When tetragonal (P42/nmc) Hf0.5Zr0.5O2 with Ho on 12.5% of the cation sites and compensating vacancies on 3.12% of the O sites (stress-free, one quasi-random Hf14Zr14Ho4O62 cell) is calculated with DFT-r2SCAN (remark: the same calculation in r2SCAN+rVV10 missed its lab check; the tetragonal cell is distorted, and is tetragonal only on average), the mean static relative permittivity at constant strain is 38.7, the smallest principal value of ε_r^S (static) is 24.8, the ε_2^S (static, ε_1^S ≤ ε_2^S ≤ ε_3^S, principal values) is 37.9 and the greatest principal value of the static relative permittivity tensor at zero strain change is 53.4.
We ran DFT-PBEsol on monoclinic ZrO2:Al (P21/c), 12.5% cation-site substitution, compensating V_O on 3.12% of the O sites, dopants clustered on neighbouring sites (Zr28Al4O62 cell at its equilibrium lattice parameters) and found that its mean static relative permittivity at constant strain is 19.4, its smallest principal value of ε_r^S (static) is 16.8, its ε_2^S (static, ε_1^S ≤ ε_2^S ≤ ε_3^S, principal values) is 19.2 and its greatest principal value of the static relative permittivity tensor at zero strain change is 22.0.
When the Ruddlesden-Popper phase Ca4Ti3O10 ((001) layer, 0% equibiaxial strain, P21/c monodomain, Ruddlesden-Popper aristotype axes a ≤ b, constant-strain conditions at 0 K) is calculated with DFT (LDA) (remark: the same calculation in r2SCAN+rVV10 missed its lab check; the Ruddlesden-Popper cell can't hold tilts that may lower it), the mean zero-frequency dielectric permittivity ε(0) is 85.3, the out-of-plane static dielectric constant is 31.6, the static relative permittivity along the a axis is 112, the static dielectric constant along b is 112 and the total (ionic + electronic) dielectric constant in the c direction is 31.6.
When monoclinic P21/c HfO2 with 6.25% cation-site Ba doping and 3.12% of O sites vacant for charge compensation (in-plane cell vectors of the polar phase's (111) plane scaled by +2% biaxial strain, own orientation of lowest energy, one special quasi-random Hf30Ba2O62 cell) is calculated with DFT-PBEsol (remark: not checked against measurements; the monoclinic phase is strongly distorted), the mean static relative permittivity at constant strain is 26.7, the clamped static ε_⊥, with the long axis at approx. 55° and the twofold axis at approx. 55° to the film normal and the normal within its acute angle is 22.3, the direction-averaged optical permittivity is 4.86, the smallest principal value of ε_r^S (static) is 19.1, the ε_2^S (static, ε_1^S ≤ ε_2^S ≤ ε_3^S, principal values) is 24.1 and the greatest principal value of the static relative permittivity tensor at zero strain change is 37.0.
When (Sr, Nb)-codoped t-Hf0.5Zr0.5O2 (P42/nmc) with dopants on 6.25% and 12.5% of cation sites, respectively (zero external stress, random alloy modelled by one Hf13Zr13Nb4Sr2O64 SQS) is calculated with r²SCAN+rVV10 (remark: this method missed its lab check; the tetragonal cell is distorted, and is tetragonal only on average), the mean static relative permittivity at constant strain is 36.9, the smallest principal value of ε_r^S (static) is 18.8, the ε_2^S (static, ε_1^S ≤ ε_2^S ≤ ε_3^S, principal values) is 44.8 and the greatest principal value of the static relative permittivity tensor at zero strain change is 46.9.
When monoclinic (P21/c) Hf0.25Zr0.75O2 with Ti on 6.25% of the cation sites (stress-free, one quasi-random Zr23Hf7Ti2O64 cell) is calculated with DFT-PBEsol, the mean static relative permittivity at constant strain is 21.2, the smallest principal value of ε_r^S (static) is 17.0, the ε_2^S (static, ε_1^S ≤ ε_2^S ≤ ε_3^S, principal values) is 22.1 and the greatest principal value of the static relative permittivity tensor at zero strain change is 24.6.
When Sc/P co-substituted Pca2₁ Hf0.5Zr0.5O2 (Sc on 9.38% of cation sites, P on 9.38% of cation sites) (zero external stress, random alloy modelled by one Hf13Zr13Sc3P3O64 SQS) is calculated with DFT-PBEsol, the mean static relative permittivity at constant strain is 25.6, the static dielectric constant along the long a axis at fixed strain is 20.9, the static relative permittivity ε_r along the b axis at constant strain is 27.1 and the ε_c at fixed strain (static, polar axis) is 28.8.
When perovskite SrTiO3 with 4 Ba for Sr in 8 formula units (one quasi-random cell, (110) film at 0% biaxial strain, space group Cc, pseudocubic axes a ≤ b, single domain at 0 K and fixed strain) is calculated with r²SCAN+rVV10 with PBEsol's Born charges and ε∞ (remark: this method missed its lab check; functionals disagree over twofold along one direction; for one orientation of the dopants; the cell is polar, so this may be a frozen ferroelectric's response; omits the quantum motion that keeps real SrTiO3 non-polar), the mean zero-frequency dielectric permittivity ε(0) is 105, the out-of-plane static dielectric constant is 81.5, the static relative permittivity along the a axis is 104, the static dielectric constant along b is 104 and the total (ionic + electronic) dielectric constant in the c direction is 106.
We ran DFT-PBEsol on the Ruddlesden-Popper phase Ba4Ti3O10 ((001) film at +2% biaxial strain, space group Fmm2, the ideal Ruddlesden-Popper cell's axes a ≤ b, single domain at 0 K and fixed strain) (remark: the same calculation in r2SCAN+rVV10 missed its lab check; the cell is polar, so this may be a frozen ferroelectric's response) and found that its mean zero-frequency dielectric permittivity ε(0) is 31.8, its out-of-plane static dielectric constant is 29.9, its static relative permittivity along the a axis is 32.8, its static dielectric constant along b is 32.8 and its total (ionic + electronic) dielectric constant in the c direction is 29.9.
We ran DFT-PBEsol on a perovskite cell of 8 BaTiO3 units with 4 of its barium atoms replaced by lead (monodomain at 0 K and constant strain, one unstressed quasi-random configuration, SG P42mc, pseudocubic lattice parameters a ≤ b ≤ c) (remark: the same calculation in r2SCAN+rVV10 missed its lab check; the cell is polar, so this may be a frozen ferroelectric's response) and found that its mean zero-frequency dielectric permittivity ε(0) is 133, its static relative permittivity along the a axis is 185, its static dielectric constant along b is 185 and its total (ionic + electronic) dielectric constant in the c direction is 28.8.
When polar orthorhombic (Pca21) Hf0.5Zr0.5O2 with Ta on 12.5% of the cation sites and N on 6.25% of the anion sites (zero external stress, random alloy modelled by one Hf14Zr14Ta4O60N4 SQS) is calculated with r²SCAN+rVV10, the mean static relative permittivity at constant strain is 24.4, the static dielectric constant along the long a axis at fixed strain is 21.4, the static relative permittivity ε_r along the b axis at constant strain is 25.7 and the ε_c at fixed strain (static, polar axis) is 26.2.
We ran DFT-HSE06 on monoclinic P21/c ZrO2 with 12.5% cation-site Eu doping and 3.12% of O sites vacant for charge compensation (zero external stress, random alloy modelled by one Zr28Eu4O62 SQS) and found that its mean static relative permittivity at constant strain is 19.5, its smallest principal value of ε_r^S (static) is 17.0, its ε_2^S (static, ε_1^S ≤ ε_2^S ≤ ε_3^S, principal values) is 20.0 and its greatest principal value of the static relative permittivity tensor at zero strain change is 21.6.
We ran r²SCAN+rVV10 with PBEsol's Born charges and ε∞ on rock-salt BaO with 4 Ca for Ba in 16 formula units (one quasi-random cell, stress-free, space group P1, pseudocubic axes a ≤ b ≤ c, single domain at 0 K and fixed strain) (remark: this method missed its lab check; the cell is polar, so this may be a frozen ferroelectric's response) and found that its mean zero-frequency dielectric permittivity ε(0) is 47.1, its static relative permittivity along the a axis is 55.0, its static dielectric constant along b is 51.1 and its total (ionic + electronic) dielectric constant in the c direction is 35.1.
When tetragonal (P42/nmc) Hf0.5Zr0.5O2 with Ca on 3.12% of the cation sites, compensating vacancies on 1.56% of the O sites and uncompensated vacancies on 1.56% of the O sites (stress-free, one quasi-random Zr16Hf15CaO62 cell) is calculated with DFT-HSE06 (remark: the same calculation in r2SCAN+rVV10 missed its lab check; functionals disagree widely), the mean static relative permittivity at constant strain is 76.0, the smallest principal value of ε_r^S (static) is 20.6, the ε_2^S (static, ε_1^S ≤ ε_2^S ≤ ε_3^S, principal values) is 71.0 and the greatest principal value of the static relative permittivity tensor at zero strain change is 136.5.
When Ca/W co-substituted Pca2₁ HfO2 (Ca on 6.25% of cation sites, W on 6.25% of cation sites) (zero external stress, random alloy modelled by one Hf28Ca2W2O64 SQS) is calculated with DFT-r2SCAN, the mean static relative permittivity at constant strain is 23.4, the static dielectric constant along the long a axis at fixed strain is 20.3, the static relative permittivity ε_r along the b axis at constant strain is 25.7 and the ε_c at fixed strain (static, polar axis) is 24.1.
We ran DFT-PBEsol on tetragonal (P42/nmc) HfO2 with Y on 6.25% of the cation sites, Ce on 3.12% of the cation sites and compensating vacancies on 1.56% of the O sites (stress-free, one quasi-random Hf29Y2CeO63 cell) (remark: the same calculation in r2SCAN+rVV10 missed its lab check; the tetragonal cell is distorted, and is tetragonal only on average; linear only in small fields) and found that its mean static relative permittivity at constant strain is 38.1, its smallest principal value of ε_r^S (static) is 23.1, its ε_2^S (static, ε_1^S ≤ ε_2^S ≤ ε_3^S, principal values) is 39.7 and its greatest principal value of the static relative permittivity tensor at zero strain change is 51.6.
When Sn-doped tetragonal ZrO2 (P42/nmc) with 6.25% of the cation sites substituted (in-plane cell vectors of the polar phase's (001) plane scaled by -2% biaxial strain, own orientation of lowest energy, one special quasi-random Zr30Sn2O64 cell) is calculated with DFT-PBEsol (remark: the same calculation in r2SCAN+rVV10 missed its lab check), the mean static relative permittivity at constant strain is 58.2, the out-of-plane static dielectric constant at fixed strain, with the fourfold axis along the film normal is 24.9, the smallest principal value of ε_r^S (static) is 24.2, the ε_2^S (static, ε_1^S ≤ ε_2^S ≤ ε_3^S, principal values) is 66.9 and the greatest principal value of the static relative permittivity tensor at zero strain change is 83.5.
We ran DFT-PBEsol on a perovskite cell of 8 PbTiO3 units with 4 of its titanium atoms replaced by zirconium (one SQS cell, fully relaxed to zero stress, Cc symmetry, pseudocubic axes with a ≤ b ≤ c, single domain at 0 K, constant strain) (remark: the same calculation in r2SCAN+rVV10 missed its lab check; the cell is polar, so this may be a frozen ferroelectric's response) and found that its mean zero-frequency dielectric permittivity ε(0) is 98.7, its static relative permittivity along the a axis is 136, its static dielectric constant along b is 79.9 and its total (ionic + electronic) dielectric constant in the c direction is 79.9.
When rutile-structured TiO2 with 1 zinc substituted for titanium and 2 interstitially incorporated hydrogen per 16 formula units (minimum-energy configuration among those tried, relaxed to σ = 0, SG P1, ideal rutile axes a ≤ b, one domain, 0 K, constant strain) is calculated with DFT-PBEsol (remark: the same calculation in r2SCAN+rVV10 missed its lab check; the rutile cell can't hold a distortion that may lower it; a very soft mode makes the permittivity uncertain along one axis; functionals disagree over twofold along one direction; functionals disagree on whether it's polar; the cell is polar, so this may be a frozen ferroelectric's response; undoped rutile TiO2 comes out much too soft), the mean zero-frequency dielectric permittivity ε(0) is 305, the static relative permittivity along the a axis is 136, the static dielectric constant along b is 185 and the total (ionic + electronic) dielectric constant in the c direction is 590.
When the tetragonal (P42/nmc) phase of Hf0.75Zr0.25O2 doped with Mg on 6.25% of cation sites, with 3.12% of the O sites vacant for charge compensation (zero external stress, random alloy modelled by one Hf23Zr7Mg2O62 SQS) is calculated with DFT-r2SCAN (remark: the same calculation in r2SCAN+rVV10 missed its lab check; the tetragonal cell is distorted, and is tetragonal only on average), the mean static relative permittivity at constant strain is 30.2, the smallest principal value of ε_r^S (static) is 19.9, the ε_2^S (static, ε_1^S ≤ ε_2^S ≤ ε_3^S, principal values) is 31.5 and the greatest principal value of the static relative permittivity tensor at zero strain change is 39.2.
When rocksalt MgO with 1 Al_Mg and 1 N_O per 16 f.u. (lowest-energy arrangement found, stress-free, space group I4mm, pseudocubic axes with a ≤ b ≤ c, single domain at 0 K, clamped strain) is calculated with DFT-PBEsol (remark: the same calculation in r2SCAN+rVV10 missed its lab check; r2SCAN+rVV10 misses the rise in permittivity seen in real (Be,Mg)O films), the mean zero-frequency dielectric permittivity ε(0) is 11.5, the static relative permittivity along the a axis is 11.3, the static dielectric constant along b is 11.6 and the total (ionic + electronic) dielectric constant in the c direction is 11.6.
We ran DFT (LDA) on a perovskite cell of 8 SrZrO3 units with 1 of its strontium atoms replaced by zinc (zero stress, Pm, pseudocubic a ≤ b ≤ c, monodomain, 0 K, clamped) (remark: the same calculation in r2SCAN+rVV10 missed its lab check) and found that its mean zero-frequency dielectric permittivity ε(0) is 28.6, its static relative permittivity along the a axis is 28.8, its static dielectric constant along b is 29.2 and its total (ionic + electronic) dielectric constant in the c direction is 27.8.
We ran r²SCAN+rVV10 on ferroelectric orthorhombic HfO2 (space group Pca21) with 1.56% of the anion sites occupied by N and 1.56% by H (Hf32O62NH cell at its equilibrium lattice parameters) and found that its mean static relative permittivity at constant strain is 20.9, its static dielectric constant along the long a axis at fixed strain is 18.9, its static relative permittivity ε_r along the b axis at constant strain is 22.2 and its ε_c at fixed strain (static, polar axis) is 21.7.
We ran DFT-r2SCAN on nitrogen-doped HfO2, monoclinic P21/c polymorph, 3.12% anion-site substitution, 1.56% of O sites vacant as compensation (constrained to polar-phase (001) (ε_biaxial = 0%), own most stable orientation, Hf32O61N2 per cell) (remark: not checked against measurements) and found that its mean static relative permittivity at constant strain is 17.6, its ε_⊥ at constant strain (long axis ∥ film normal, twofold axis in the film plane) is 15.3, its direction-averaged optical permittivity is 4.64, its smallest principal value of ε_r^S (static) is 14.9, its ε_2^S (static, ε_1^S ≤ ε_2^S ≤ ε_3^S, principal values) is 18.8 and its greatest principal value of the static relative permittivity tensor at zero strain change is 19.2.